Calculated properties

compound	symmetry	case	method	remark	result
AgHg2BSe4	I-4	(100) surface, 14.4 Å film	LDA	-	calculated VBM–CBM gap 0.2 eV
Al5 Li1 O8	#212	neutral Al-on-Li antisite, 56-atom host supercell, chemical potentials taken from the elemental phases	LDA	doubtful: it includes the strain energy of another functional's geometry	formation energy E_f 5.7 eV
Fe4 Hf5 Ta1(110) surface	#123	8.8 Å thick	PBEsol	-	D(E) averaged from about 0.2 eV below to about 0.2 eV above E_F 0.969 states/eV per atom
WP2	C2/m	Ag substituting for W, 6.25% Ag	optB88-vdW	-	D(E) averaged from about 0.4 eV below to about 0.4 eV above E_F 0.356 states/eV per atom
Ta2RuSi2	C2/m	Ge substituting for Si, 1 in 12	r2SCAN	-	calculated HOMO-LUMO energy gap ΔE_HL 0.000 eV
Al1 In2 Zr1	#139	-	PBEsol	-	atomic volume 20 Å3/atom
Hf1 Mo1 Ni1 Ti1(110) surface	#216	4.4 Å thick	r2SCAN	-	surface energy σ 2.1 J/m^2
K1 Li2 Lu1 Sb2	#12	-	PET-OMat-S (machine-learned potential)	-	K_0 25 GPa